RPBE ΔSCF on r²SCAN+rVV10 geometries gives a Ge atom (bonded to 4 N) of intact adsorbed Ge(NMe2)4 on bare Cu(111) (coverage 1.14 per nm²) (remark: not checked against measurements; a 3p hole stands in for the 3d one; the hole is probably overscreened in this small cell) a core-level Ge 3d5/2 binding-energy shift (relative to Ge bonded to 4 N in gaseous Ge(NMe2)4, after adding the adsorbate-free surface's work function) of 0.57 eV.